Within r2SCAN on r2SCAN+rVV10 geometries, a surface N atom (bonded to H and Al, and to Hf of the adsorbate; accepting an H bond from N; level with the adsorbate-free surface's top heavy atom) beside the adsorbed product of the step N-H* + Hf(NMe2)4 → N-Hf(NMe2)3* + HNMe2 on AlN(10-10), with one NH2 on each top Al and one H on each top N (coverage 1.08 per nm²) (remark: the product may have lower forms) is found to have a ground-state q$_{Bader}$(N) of -1.77 e and a net Bader charge of the core-ionized nitrogen atom, core-hole charge included of -1.43 e.
Within r2SCAN on r2SCAN+rVV10 geometries, an N atom (in C6H19GaN3; bonded to H, 2 C and Ga; donating an H bond to O) of reacted Ga(NMe2)3 (turned into C6H19GaN3 (with H from the slab, on O)) on α-cristobalite SiO$_{2}$(101) with 4.9 Q³ silanols/nm² (coverage = 0.61/nm2) (remark: other products may be lower) is found to have a ground-state q$_{Bader}$(N) of -1.21 e, a net Bader charge of the core-ionized nitrogen atom, core-hole charge included of -1.22 e and an adsorbate Bader electron gain in the core-hole state (overstates charge transfer) of 0.11.
A surface N atom (bonded to 2 Si, and to Al of the adsorbate; 1.4 Å below the adsorbate-free surface's top heavy atom) beside the adsorbed product of the step N-AlMe(OiPr)* + NH3 → N-Al(NH2)(OiPr)* + CH4 (earlier: AlMe2(OiPr) monomer binds at N-H and loses Me as CH4) on (0001)-oriented β-Si$_{3}$N$_{4}$ with surface concentrations of 6.0 × 10¹⁴ NH$_{2}$/cm² and 6.0 × 10¹⁴ NH/cm² (coverage = 0.67/nm2) was studied in r2SCAN on r2SCAN+rVV10 geometries (remark: the product may have lower forms), where its ground-state q$_{Bader}$(N) equals -2.31 e and its net Bader charge of the core-ionized nitrogen atom, core-hole charge included equals -1.71 e.